First-principles data

Q: What does r2SCAN give for sodium orthovanadate in P-43m?
A: The static dielectric constant is 4.9.

Task: estimate the r²SCAN+rVV10 result for K4SrU3O12 in Im-3m.
Answer: formation energy -3.06 eV per atom

Task: estimate the HSE06 result for indium oxyfluoride in Fddd.
Answer: computed band gap 3.11 eV

Task: estimate the Boltzmann equation in PET-MAD, on a structure that the potential relaxed and DFT didn't result for arsenopyrite-type RuSbTe in P2$_1$/c (temperature: 300).
Answer: mean lattice thermal conductivity at 300 K by the Boltzmann equation in a learned potential 18.35 W/(m K), lattice thermal conductivity in its best direction at 300 K by the Boltzmann equation in a learned potential 19.18 W/(m K), lattice thermal conductivity in its worst direction at 300 K by the Boltzmann equation in a learned potential 17.13 W/(m K), ratio of the best direction's lattice thermal conductivity to the worst's at 300 K by the Boltzmann equation in a learned potential 1.12, mean lattice thermal conductivity with one isotope of each element at 300 K by the Boltzmann equation in a learned potential 19.31 W/(m K) and mean width of the phonons, as a share of their frequency, at 300 K by the Boltzmann equation in a learned potential 0.3 %